Computed values

When As1 La1 O1 Se2 (space group P4/nmm) is calculated with r²SCAN+rVV10 shifted to the HSE06 gap, the direct-transition absorption onset at α = 10 × 10⁴ cm⁻¹ is 0.68 eV and the absorption coefficient at 589 nm from direct transitions is 62 per μm.
When Br2 Cu1 F1 Rb1 (space group P2$_1$/m) is calculated with r²SCAN+rVV10 shifted to the HSE06 gap, the direct-transition absorption onset at α = 10 × 10⁴ cm⁻¹ is 2.59 eV.
When C$_{18}$H$_{10}$S$_2$ (space group P2$_1$/c) is calculated with r²SCAN+rVV10 shifted to the HSE06 gap, the direct-transition absorption onset at α = 10 × 10⁴ cm⁻¹ is 2.66 eV.
When Mo1 S4 Te2 W2 (space group P3m1) is calculated with r²SCAN+rVV10 shifted to the HSE06 gap, the direct-transition absorption onset at α = 10 × 10⁴ cm⁻¹ is 1.55 eV.
When Ca1 Rb2 S4 Sn2 (space group C2/m) is calculated with r²SCAN+rVV10 shifted to the HSE06 gap, the direct-transition absorption onset at α = 10 × 10⁴ cm⁻¹ is 2.31 eV.
We ran r²SCAN shifted to the HSE06 gap on Ba1 F8 Hg2 (space group I422) and found that its direct-transition absorption onset at α = 10 × 10⁴ cm⁻¹ is 3.67 eV.
When SrRuO3 (space group Cmcm) is calculated with r²SCAN shifted to the HSE06 gap, the direct-transition absorption onset at α = 10 × 10⁴ cm⁻¹ is 2.74 eV.
We ran r²SCAN+rVV10 shifted to the HSE06 gap on O4 Pb1 Pt1 (space group C2/m) and found that its direct-transition absorption onset at α = 10 × 10⁴ cm⁻¹ is 3.06 eV.
When At1 Br2 K1 (space group R$\bar{3}$m) is calculated with r²SCAN+rVV10 shifted to the HSE06 gap, the direct-transition absorption onset at α = 10 × 10⁴ cm⁻¹ is 4.30 eV.
We ran r²SCAN+rVV10 shifted to the HSE06 gap on C30H24N4 (space group P-1) and found that its direct-transition absorption onset at α = 10 × 10⁴ cm⁻¹ is 3.22 eV.
When RbK2VF5 (space group Immm) is calculated with r²SCAN+U shifted to the HSE06 gap, the direct-transition absorption onset at α = 10 × 10⁴ cm⁻¹ is 8.33 eV.
We ran r²SCAN+rVV10 shifted to the HSE06 gap on K3 Pu3 S8 Te1 (space group R$\bar{3}$m) and found that its direct-transition absorption onset at α = 10 × 10⁴ cm⁻¹ is 2.67 eV.
We ran r²SCAN+rVV10 shifted to the HSE06 gap on K2Ce2VS6 (space group C2/m) and found that its direct-transition absorption onset at α = 10 × 10⁴ cm⁻¹ is 0.73 eV.
When Cu1 Ho2 O14 S2 Te2 (space group P$\bar{1}$) is calculated with r²SCAN shifted to the HSE06 gap (remark: 4f levels left out), the direct-transition absorption onset at α = 10 × 10⁴ cm⁻¹ is 6.55 eV.
When Bi1 Ca1 F1 S2 (space group P4/nmm) is calculated with r²SCAN shifted to the HSE06 gap with spin–orbit coupling, the direct-transition absorption onset at α = 10 × 10⁴ cm⁻¹ is 1.41 eV and the absorption coefficient at 589 nm from direct transitions is 43 per μm.
We ran r²SCAN+U shifted to the HSE06 gap on As1 C1 Li2 Mn1 O7 (space group P2$_1$/m) and found that its direct-transition absorption onset at α = 10 × 10⁴ cm⁻¹ is 4.66 eV.